compound & symmetry & case & functional & ionization potential (IP) [eV] \\
\hline
Li2ZnGeO4 & Pmn21 & (010) surface, 11.0 Å film & DFT (r2SCAN) & 6.3 \\
CaHfO$_3$ & R$\bar{3}$ & (11$\bar{2}$0) slab, 5.5 Å thick & r2SCAN+D3(BJ)-ATM & 6.2 \\
Na$_2$CdSiSe$_4$ & I$\bar{4}$ & (100) slab, 10.0 Å thick & hybrid DFT (HSE06) & 6.1 \\
La$_2$YIn$_3$Te$_6$ & C2/m & (010) slab, 20.0 Å thick & DFT (LDA) & 3.8 \\